formula	symmetry	case	functional	remark	net magnetic moment μ [μ_B/atom]
Mn5Ir4	I4/mmm, no. 139	at 12 GPa	PBEsol	not the ground state	0.13